B20 CoSi (P213) by DFT-PBEsol => mean atomic volume 11 Å³/atom
Cd3Ga2 (P-3m1) by HISS+SOC => mean atomic volume 23 Å³/atom
LaRhZnGe2 (I-4m2) by DFT-PBEsol => mean atomic volume 18 Å³/atom
Bi4S4Br2ICl (Fmm2) by SCAN+rVV10 => mean atomic volume 31 Å³/atom
Ti4WRu3 (I4/mmm) by DFT-PBEsol => mean atomic volume 14 Å³/atom
Zr8TaW (P-1) by DFT-HSE06 => mean atomic volume 22 Å³/atom
In4SbAs3 (Pm-3m) by DFT-PBEsol => mean atomic volume 24 Å³/atom
Al4PAsSb2 (Amm2) by HSE03 => mean atomic volume 25 Å³/atom
LiAuC2 (P-6m2) by DFT-PBEsol => mean atomic volume 16 Å³/atom
In3Ga3N5As (P3m1) by DFT-PBEsol => mean atomic volume 15 Å³/atom
Al2PAs (P-4m2) by GFN1-xTB (tight binding) => mean atomic volume 21 Å³/atom
CdTiTeO6 (P312) by r2SCAN+rVV10 => mean atomic volume 12 Å³/atom
ZrIr2Zn (P4/mmm), ε_biax = +0.75% in the (110) plane by vdW-DF3-opt1 => mean atomic volume 15 Å³/atom
Ag2CdZrS4 (I-42m), ε_biax = -1% in the (100) plane by mBEEF => mean atomic volume 25 Å³/atom
TiFe3CoAu (R3m) by EAM (force field) => mean atomic volume 13 Å³/atom
wurtzite beryllium selenide (P63mc) by GFN1-xTB (tight binding) => mean atomic volume 17 Å³/atom